First-principles data

| Compound | Symmetry | Method | Cell volume per atom [Å³/atom] |
|---|---|---|---|
| GdHf3Ti7AsO24 | No. 1 | r²SCAN | 11.6 |
| Zn4PS2Br | No. 82 | HSE | 21.7 |
| TbYSb2 | P4/mmm | r2SCAN+rVV10 | 29.6 |
| ordered Hf0.5Ti0.5O2 | No. 5 | r²SCAN | 12.7 |
| BaCeGd11Cu3O24 | P1 | HSE | 14.1 |
| K2GaIO6 | No. 225 | r²SCAN | 11.7 |
| GaTi2GeTe2 | No. 115 | r²SCAN | 21.5 |
| Zr24IrO47 | No. 1 | r²SCAN | 12.1 |